cubic PtAl2 (platinum dialuminide) (space group Fm-3m), O(i) migration / r2SCAN (remark: not checked against measurements; the lowest interstitial has a host atom off its site, which may take a high barrier to reach; in the undisturbed crystal it would dissolve less, bind to vacancies more strongly and perhaps move faster; reaching this path from the most stable site may cost more) / classical energy barrier to three-dimensional migration (no ZPE): 0.88 eV / migration energy for three-dimensional diffusion including zero-point energy: 0.86 eV
tetragonal Ti2N (dititanium nitride) (space group P4_2/mnm), Br(i) migration / PBEsol on rescaled r²SCAN geometries (remark: not checked against measurements; the small cell strains the saddle, raising its energy) / classical energy barrier to three-dimensional migration (no ZPE): 2.49 eV / energy barrier to diffusion in 3D with zero-point vibrational energy from r2SCAN: 2.48 eV